Simulation summary

| Crystal | Space group | Case | Functional | Average O–Mo bond length over 3 bonds to the defect O [Å] | Average F–Mo bond length over 2 bonds to the defect F [Å] | net μ_spin [Bohr magnetons] |
|---|---|---|---|---|---|---|
| 2H-MoS2 | P6_3/mmc, #194 | F–O complex (F_{S}–O_{S}), 2H phase, experimental lattice parameters, 0 charge state, Cs symmetry | r2SCAN | 2.036 | 2.149 | 1 |